rhombohedral AlB$_{4}$N$_{5}$ in R3m (pressurized to 20 GPa) was studied in r²SCAN, where its cell volume per atom equals 6.4 Å^3/atom.
Within GGA-PBEsol, tetragonal YZrIr$_{2}$Al in I$\bar{4}$m2 (-1.2% [001] uniaxial strain) is found to have an electronic DOS in a window of about ±0.2 eV centered on the Fermi energy of 0.755 states/eV per atom, a ΔE vs. the undeformed cell of 1.216 meV atom⁻¹ and a uniaxial stress (tension positive) of -1.753 GPa.
orthorhombic ordered Rb$_{0.5}$Li$_{0.5}$Br in Immm (+0.75% [100] uniaxial strain) was studied in r²SCAN, where its ΔE vs. the undeformed cell equals 0.128 meV atom⁻¹ and its uniaxial stress (tension positive) equals 0.174 GPa.
rhombohedral ordered CdS$_{0.375}$Se$_{0.625}$ in R3m was studied in GGA-PBEsol (remark: without LO-TO splitting), where its maximum zone-center phonon frequency (no LO-TO splitting) equals 286 cm^-1.
Within GGA-PBEsol, triclinic Cu$_{4}$Zn$_{2}$Sn$_{2}$Se$_{7}$S in P1 (pressurized to 4.5 GPa) is found to have a cell volume per atom of 20.9 Å^3/atom.
Within SG4, orthorhombic In in Cmcm is found to have an electronic DOS in a window of about ±0.2 eV centered on the Fermi energy of 0.467 states/eV per atom.
NaGeN in P63mc was studied in r2SCAN+D3(BJ), where its calculated E$_{gap}$ equals 2.15 eV.
Within PET-MAD-S 1.6 (machine-learned potential), trigonal NbW$_{2}$RuN$_{4}$ in P3m1 is found to have a lowest ω$_{opt}$(Γ) (< 0 if imaginary) of 79.63 cm^-1.
monoclinic CaTlSbBr$_{2}$Cl$_{4}$ in C2 (-1.5% [001] uniaxial strain) was studied in WC, where its calculated lowest direct band-gap energy E$_{dir}$ equals 3.060 eV.
monoclinic ordered TlI$_{0.25}$Cl$_{0.75}$ in Cm was studied in rVV10, where its m$_{h}$* (harmonic average over directions) equals 0.483 m0, its Voigt–Reuss–Hill shear modulus equals 6.20 GPa, its Young's modulus (Voigt–Reuss–Hill average) equals 16.87 GPa, its highest Γ-point phonon frequency of the simulation cell equals 128.4 cm^-1, its alloy formation enthalpy from the Cmcm parent compounds TlI and TlCl equals 31.27 meV atom⁻¹ and its ν$_{H}$ equals 0.361.
orthorhombic SnSi$_{4}$C$_{2}$Ge$_{3}$ in Imm2 was studied in GGA-PBEsol (remark: without LO-TO splitting), where its maximum zone-center phonon frequency (no LO-TO splitting) equals 707 cm^-1.
HfZrIr2As2 in P-4m2 was studied in GGA-PBEsol, where its B$_{0}$ equals 172 GPa.
tetragonal Hg$_{2}$AgAlS$_{4}$ in I$\bar{4}$2m was studied in PET-OMAD-S (machine-learned potential), where its B$_{0}$ equals 64 GPa.
trigonal KLiGeF$_{6}$ in P312 was studied in r²SCAN, where its electron effective mass m* equals 0.70 m0.
tetragonal Cs$_{2}$ZnSiTe$_{4}$ in I$\bar{4}$2m was studied in evGW0@PBEsol, where its calculated lowest direct band-gap energy E$_{dir}$ equals 2.839 eV.
Within r²SCAN, Sc4In3N7 in R3m (-1.5% uniaxial strain along [0001]) is found to have a cell volume per atom of 11.8 Å^3/atom.
Within PBEsol+D3(BJ), In4NPSbAs in I-4 is found to have a ΔH$_{f}$ of -0.02 eV per atom.
Within r²SCAN, TaFePtPd in I-4m2 (-1% biaxial strain in the (001) plane) is found to have an out-of-plane strain ε$_{⊥}$ for the (001) orientation of 1.043 %.
Within GGA-PBEsol, tetragonal SrYRu$_{2}$Ge$_{2}$ in P4mm is found to have a basal-plane resistivity scaling figure of merit (ρ$_{0λ}$) of 21.43 10⁻¹⁶ Ω m², a product of resistivity and electron mean free path along the c direction of 18.84 10⁻¹⁶ Ω m², a ν$_{H}$ of 0.244, a polycrystalline longitudinal sound velocity of 4.109 km/s, a transverse sound velocity v$_{t}$ of the polycrystalline aggregate of 2.391 km/s and a Debye temperature from elastic constants of 285.3 K.
tetragonal ZnAl$_{2}$SnN$_{4}$ in I$\bar{4}$2m was studied in HSE, where its Debye temperature from elastic constants equals 631.0 K.
Within PET-OMat-S (machine-learned potential), orthorhombic Ti$_{2}$TaAl$_{3}$ in Cmmm is found to have a cell volume per atom of 16.4 Å^3/atom.
Within r²SCAN, tetragonal CaYRu$_{2}$Si$_{2}$ in P4mm is found to have an electronic DOS in a window of about ±0.2 eV centered on the Fermi energy of 0.525 states/eV per atom, a Drude ħω_p (rms average over x, y and z) of 2.848 eV, an in-plane Drude plasma frequency of 3.130 eV, a Drude plasma frequency for light polarized along c of 2.175 eV, a ρ × λ (directional average) of 21.49 10⁻¹⁶ Ω m² and a basal-plane resistivity scaling figure of merit (ρ$_{0λ}$) of 18.32 10⁻¹⁶ Ω m².
Within PET-OMat-S (machine-learned potential), orthorhombic CsCdCuSe$_{2}$ in Cmme is found to have a B$_{0}$ of 16 GPa.
Within MACE-MPA-0+D3(BJ) (machine-learned potential), rhombohedral Sr$_{2}$AsPS$_{6}$ in R3 (remark: without LO-TO splitting) is found to have a maximum zone-center phonon frequency (no LO-TO splitting) of 541 cm^-1.